Simulation summary

Calculations on Rh₃Pt₇ (space group C2/m) with PET-MAD-S 1.6 (machine-learned potential) yield a G_Hill of 69.85 GPa, an E_Hill of 189.9 GPa, a Poisson's ratio from the Hill-averaged bulk and shear moduli of 0.359, a longitudinal acoustic velocity (polycrystalline average) of 4.124 km/s, a v_t (polycrystal) of 1.934 km/s and a Debye temperature derived from elastic moduli of 263.5 K.

Calculations on the (11-20) surface of ScPbIO6 (space group P312) (5.4 Å film) with HSEsol yield a computed smallest direct gap of 3.623 eV.